DFT results

| Compound | Symmetry | Case | Theory | Remark | Result |
|---|---|---|---|---|---|
| surface reaction AlHCl_ads → AlCl_ads + H_ads on single-crystal Ir(111) | - | - | harmonic transition-state theory on RPBE//rev-vdW-DF2 | - | lg(k_rev/s⁻¹) at 300 °C, site-normalised, unit coverages 12.6 |
| P at the Σ13 (510) symmetric tilt boundary with a [001] tilt axis in bcc molybdenum | - | interstitial, 1.32 solute atoms/nm² | r2SCAN + Landauer transport | this method missed its lab check on pure metals' clean boundaries; the functionals differ widely on the added resistance; may not be converged | RA_doped − RA_clean 0.027 fΩ m²; RA 0.615 fΩ m²; average electron reflection coefficient 43.1 %; Landauer conductance per unit area 0.7013 ×10¹⁵ S/m² |
| amorphous In-Zn oxide (In:Zn = 1:3) | - | Zn atom (bonded to 4 O and 1 H; to 4 O without the defect; 1.71 Å from the defect) at interstitial H (charge -1; as H on metal; nearest metals Zn at 1.7 Å, Zn at 1.7 Å, Zn at 2.6 Å, Zn at 2.6 Å and Zn at 2.7 Å) | LAK on r2SCAN geometries | such values missed their lab check; a learned potential made the glass; usually not the lowest form at this charge | electric quadrupole interaction constant C_Q(⁶⁷Zn) -21.6 MHz |
| PF adsorbed on Ru(0001) | - | - | rev-vdW-DF2 | - | d_min(P–Ru), adsorbate P to surface Ru 2.27 angstrom; F–P bond distance in the adsorbate 1.60 angstrom |
| polar Pca2₁ Hf0.5Zr0.5O2 with cation-site fractions of 12.5% Ga and 12.5% Nb | - | fully relaxed Hf12Zr12Ga4Nb4O64 supercell, one special quasi-random structure | DFT (LDA) | not checked against measurements | cell length a 5.202 angstrom; b-axis lattice constant 4.939 angstrom; cell parameter c 4.978 angstrom |
| 4H-silicon carbide | - | Sb at the C position (SbC), 4H, 1×10²⁰ cm⁻³ neutral defects on hexagonal carbon sites, each with 1 unpaired electron | HSE06 (partly with r2SCAN force constants) + T-matrix and Boltzmann transport | the same calculation in r2SCAN missed its lab check; leaves out scattering by the defect's spin or reorientation; from a small supercell, whose images affect the defect strongly | ⟨τ_ph-def⁻¹⟩ at 2 THz (mass difference only) 1.4 ns⁻¹; ⟨τ_ph-def⁻¹⟩ at 3 THz (mass difference only) 12 ns⁻¹; ⟨τ_ph-def⁻¹⟩ at 4 THz (mass difference only) 87 ns⁻¹; ⟨τ_ph-def⁻¹⟩ at 6 THz (mass difference only) 290 ns⁻¹; ⟨τ_ph-def⁻¹⟩ at 8 THz (mass difference only) 78 ns⁻¹; ⟨τ_ph-def⁻¹⟩ at 12 THz (mass difference only) 75 ns⁻¹ |
| gaseous ZnI | - | name: zinc monoiodide | binary-encounter-Bethe (BEB) theory on Hartree-Fock orbitals with an ωB97M-V threshold | not checked against measurements | 70 eV total electron ionisation (EI) cross-section 8.47 Å²; 100 eV total electron ionisation (EI) cross-section 7.81 Å²; 200 eV total electron ionisation (EI) cross-section 5.97 Å²; 500 eV total electron ionisation (EI) cross-section 3.59 Å²; 1000 eV total electron ionisation (EI) cross-section 2.24 Å² |
| gaseous Al(CH3O)F2 | - | - | ωB97X-D3(BJ) | - | total dipole moment 2.13 D |
| pristine NiSi(010) in the Pnma setting with b as the smallest lattice parameter | - | P atom (in Cl2P; bonded to 2 Cl, and to 2 Si of the surface) of reacted PCl3 (split into Cl2P (on Ni and Si) and Cl (on Si)), θ = 0.89 nm⁻² | r2SCAN ΔSCF on r2SCAN+rVV10 geometries | not checked against measurements; the thin slab distorts; the surface is metastable, as it has a lower form; other products may be lower | P 2p3/2 CLS relative to P coordinated to 3 Cl in an isolated PCl3 molecule, with the pre-adsorption surface work function added -3.93 eV; P 2p3/2 binding-energy shift excluding final-state relaxation, with the pre-adsorption surface work function added (reference: P bonded to 3 Cl in gas-phase PCl3) -0.34 eV; P 2p3/2 binding-energy shift due to final-state effects, relative to phosphorus bonded to 3 chlorine atoms in gaseous PCl3, after adding the work function of the surface without adsorbates -3.59 eV |
| α-cristobalite SiO2(101) with 4.9 single silanols per nm² | - | adsorbed product of the step O-HfI3* + H2S → O-HfI2(SH)* + HI (earlier: HfI4 binds at O-H and loses I as HI), coverage 0.61 per nm² | r2SCAN on r2SCAN+rVV10 geometries | the product may have lower forms | vacuum-level shift upon adsorption (vs. the adsorbate-free surface) 0.38 eV |
| CuAu-I ordered GaInAs2 | P-4m2 | Cu at the Ga position (CuGa), In and Ga in alternate (001) planes (the real alloy is mostly random), charge -2, atom: In with 4 As at 2.59 to 2.65 Å, 4.1 Å from the defect | PBEsol ΔSCF on r2SCAN geometries | such values missed their lab check, which had only other elements; one k-point can split like atoms by about 0.3 eV | In 3d core-level shift (CLS) referenced to the ideal bulk crystal -0.48 eV |
| bare W(110) versus amorphous Si3N4 with 4.3 NH2 and 4.3 NH per nm² | - | initial uptake of dicarbonyl(methylcyclopentadienyl)(nitrosyl)molybdenum after the inhibitor aniline (100 Pa; a full layer wherever it stays), precursor at 10 Pa | transition-state theory on rev-vdW-DF2//r2SCAN+rVV10 (no better than guessing on published processes) | this method missed its lab check on sticking probabilities; first steps on ideal surfaces, not a film's selectivity; one patch of a glass that a learned potential made; the slab has a lower form; this approach missed its lab check on selectivity; uptake on W(110) may be too high | log10[uptake rate on W(110) / uptake rate on Si3N4] at 150 °C 12.9; log10[uptake rate on W(110) / uptake rate on Si3N4] at 250 °C 11.5; log10[uptake rate on W(110) / uptake rate on Si3N4] at 350 °C 10.5 |
| GaN (10-10) surface, otherwise clean | - | reaction SiH3* + H* → SiH2* + H2(g) (elimination from an adsorbed fragment; the group's H leaves with the other site's H) at two bonded surface atoms (Ga-H and N-SiH3), surface supercell of 1.32 nm² | HSE06-D3(BJ)//r2SCAN+rVV10 | not checked against measurements | reaction energy including product desorption 2.36 eV; surface reaction energy excluding product desorption 2.07 eV; energy of desorption of the gaseous product 0.28 eV |
| non-crystalline Hf2Si2O5N2 | - | reaction Hf-N + NH3 → Hf-NH2 + H-N of one molecule with one Hf-N bond, for one representative 2.33 Å Hf–N bond, attacked Hf coordinated by 6 O and 1 N, leaving N by 1 Si and 3 Hf, at 90°, 101° and 114° to the breaking bond | transition-state theory on r2SCAN+rVV10 | not checked against measurements; a learned potential made the glass; other bonds change too; the search is unsure in glasses with a metal; includes the molecule's move from another atom, where it may react more easily; no tunnelling or back reaction | log₁₀ k (k in s⁻¹, from the reactant complex, 400 °C) 3.3; log₁₀ k (k in s⁻¹, from the reactant complex, 900 °C) 7.2 |
| F-decorated N vacancy close to the interface of Si3N4 on Si(001) | - | 0.1 Å on the silicon side of interface no. 1 | hybrid DFT (HSE06) | one site in one model | net spin magnetic moment in charge state +2 0.00 Bohr magnetons; shortest bond length of the F atom, to Si, charge state +2 1.658 angstrom; IAO charge of the F atom, charge state +2 -0.54 e |
| Ir_Al substitutional defect at the coincidence-site interface of IrAl(110) and Ta-terminated WC-structured TaN(0001) | - | substituting on the most compressed Al site, one antisite atom per 1.14 nm², matched at 9:16 surface cells, rotated by 5.9°, TaN strained by -0.4% and -4.2% | DFT (r2SCAN) | not checked against measurements; an idealized interface, with no sites tried inside the TaN | solute segregation energy, referenced to a substitutional site in bulk IrAl (negative values favour segregation) -0.12 eV |